Computed values

We ran HSE06 on Au5 Pd1 Zn4 (Cmmm, No. 65) (on the lattice of PdAu5Cu4) and found that its density of states N(E) averaged over approximately E_F ± 0.2 eV is 0.241 states/eV per atom.
When ordered Ta0.5Nb0.5Pd3 (P-6m2, No. 187) is calculated with HSEsol+SOC, the density of states N(E) averaged over approximately E_F ± 0.2 eV is 0.384 states/eV per atom.
We ran PBEsol+SOC on BaYCu2Ga2 (P-3m1) and found that its density of states N(E) averaged over approximately E_F ± 0.2 eV is 0.720 states/eV per atom.
When BiSbTe (P4/nmm) is calculated with PBEsol+SOC, the density of states N(E) averaged over approximately E_F ± 0.2 eV is 0.435 states/eV per atom.
We ran PBEsol on Mg1 Sn1 Zn1 (P6_3/mmc, No. 194) (on the lattice of MgZnGe) and found that its density of states N(E) averaged over approximately E_F ± 0.2 eV is 0.252 states/eV per atom.
We ran PBEsol on Sc2Nb2Fe2SiGe3 (Cm) (+1.5% biaxial strain in the (100) plane, other dimensions held) and found that its density of states N(E) averaged over approximately E_F ± 0.2 eV is 0.719 states/eV per atom, its elastic strain energy is 7.374 meV per atom and its mean biaxial stress (tension positive) is 4.857 GPa.
We ran WC on BaAu3Si (P4/nmm) and found that its density of states N(E) averaged over approximately E_F ± 0.2 eV is 0.494 states/eV per atom.
We ran r²SCAN on ordered Sn0.4Si0.2Ge0.4 (R3m, No. 160) and found that its density of states N(E) averaged over approximately E_F ± 0.2 eV is 0.072 states/eV per atom.
When B1 V2 (I4/mcm, No. 140) (at 20 GPa) is calculated with LAK, the density of states N(E) averaged over approximately E_F ± 0.2 eV is 0.508 states/eV per atom.
We ran PBEsol on ordered Sn0.5Ge0.5Pb3 (Pmm2, No. 25) and found that its density of states N(E) averaged over approximately E_F ± 0.2 eV is 0.274 states/eV per atom.
When Pd5 Se1 Y1 (P4/mmm, No. 123) (+3% uniaxial strain along [001]) is calculated with HSE06, the density of states N(E) averaged over approximately E_F ± 0.2 eV is 0.355 states/eV per atom.
We ran PBEsol on Pd2AlPb3 (Fmm2) and found that its density of states N(E) averaged over approximately E_F ± 0.2 eV is 0.389 states/eV per atom, its G_VRH is 27.22 GPa, its Young's modulus E in the Hill approximation is 73.54 GPa, its Voigt-Reuss-Hill Poisson ratio ν_VRH is 0.351, its longitudinal wave velocity of the polycrystalline aggregate is 3.247 km s⁻¹ and its transverse wave speed c_T in a polycrystalline solid is 1.556 km s⁻¹.
We ran HSE06 on Co4 Ga3 Ge1 (R3, No. 146) and found that its density of states N(E) averaged over approximately E_F ± 0.2 eV is 0.137 states/eV per atom, its spin polarisation near the Fermi level is 78.14 % and its highest spin moment of any atom is 1.497 μ_B.
When In1 O4 W1 (Cmmm, No. 65) (+2% uniaxial strain along [010], other dimensions held) is calculated with r²SCAN, the density of states N(E) averaged over approximately E_F ± 0.2 eV is 0.190 states/eV per atom and the uniaxial stress (tension positive) is 6.203 GPa.
When Ag4 Au5 Pd1 (P2/m, No. 10) is calculated with PBEsol, the density of states N(E) averaged over approximately E_F ± 0.2 eV is 0.305 states/eV per atom, the G_VRH is 36.77 GPa, the Young's modulus E in the Hill approximation is 102.2 GPa, the Voigt-Reuss-Hill Poisson ratio ν_VRH is 0.390, the longitudinal wave velocity of the polycrystalline aggregate is 3.654 km s⁻¹ and the transverse wave speed c_T in a polycrystalline solid is 1.550 km s⁻¹.
We ran PBEsol on Al1 Ge1 Te3 (P2_1/m, No. 11) and found that its density of states N(E) averaged over approximately E_F ± 0.2 eV is 0.367 states/eV per atom.